Calculated properties

We ran r²SCAN on Ca3Au4Sn2 [C2/m] and found that its interband part of Im ε(ω) at a photon energy of 3 eV is 7.4 and its interband part of Im ε(ω) at a photon energy of 5 eV is 6.1.

We ran r²SCAN on V2RhAl2 [I4/mmm] and found that its nearest-neighbour V–V distance is 2.42 Å and its shortest Rh–Al bond length is 2.61 Å.

We ran r²SCAN on BaCa2LaPt [P4/mmm] and found that its CIE L* is 78, its CIELAB a* (+ red, − green) is -3, its b* is 5 and its chroma C* is 6.

When Hf3ZrCo2 [Pmc21] is calculated with r²SCAN, the CIE L* is 77, the CIELAB a* (+ red, − green) is 1, the b* is -3 and the chroma C* is 3.